First-principles data

| formula | case | method | remark | result |
|---|---|---|---|---|
| SiO2 on (001)-oriented Si | Si atom (bonded to 1 F at 1.61 Å and 3 Si at 2.34 to 2.42 Å; bonded to the added F; 0.7 Å into the Si from the interface) at a Si dangling bond (backed by three Si, a model of the Pb1 centre) with added F (charge 0; at the interface) in a stack | r2SCAN ΔSCF on HSE06 geometries | atoms' shifts narrowly missed their lab check; one small model of the interface; the frozen core made Si's shifts 12% too large in test molecules | core-level Si 2p binding-energy shift (relative to the mean line inside the Si without the defect) 1.24 eV |
| Si0.5Ge0.5 grown pseudomorphically on Si(001) | Si atom (bonded to 2 Si at 2.36 to 2.50 Å and 1 Ge at 2.40 Å; 2.0 Å from the defect's centre; 3.5 Å into the Si0.5Ge0.5 from the interface) at a Si vacancy (charge 0; 4.9 Å into the Si0.5Ge0.5 from the interface) in a stack | r2SCAN ΔSCF on HSE06 geometries | atoms' shifts narrowly missed their lab check; one small model of the interface; the frozen core made Si's shifts 12% too large in test molecules | core-level Si 2p binding-energy shift (relative to the same atom without the defect) 0.07 eV |
| SiO2 on Si0.5Ge0.5(001) strained to Si | Si atom (bonded to 1 H at 1.48 Å, 2 O at 1.64 to 1.65 Å and 1 Si at 2.31 Å; bonded to the added H; 0.2 Å into the Si0.5Ge0.5 from the interface) at interstitial H (charge 0; spin moment 1 μB; 0.6 Å into the amorphous SiO2 from the interface) in a stack | PBEsol ΔSCF on HSE06 geometries | atoms' shifts narrowly missed their lab check; one small model of the interface; the alloy is an ordered stand-in; the mean of any spin-split line; includes a wider rearrangement of the stack; the frozen core made Si's shifts 12% too large in test molecules | core-level Si 2p binding-energy shift (relative to the mean line inside the Si0.5Ge0.5 without the defect) 1.70 eV |
| zircon-type HfSiO4 | (V_O–Si_Hf) defect complex, charge 0, atom: Si with 5 O at 1.71 to 1.92 Å and 1 Si at 2.54 Å, part of the defect | HSE06 ΔSCF on r2SCAN geometries | such values missed their lab check; the frozen core may make Si's shifts 10 to 20% too large | core-level Si 2p binding-energy shift (relative to the perfect crystal) 2.25 eV |